formula; space group; system; method; volume [Å³/atom]
ordered FrCs₃Te₁.₅Se₀.₅; Fmm2, No. 42; -; DFT-r2SCAN; 58.2
Au₂B; P6₃/mmc, No. 194; -; AM05; 14.0
Ta₃Pd₂; I4/mmm, No. 139; +2% biaxial strain parallel to (001); r2SCAN-L; 17.2
BaCaMg2; C2/m; -; DFT-PBEsol; 34.5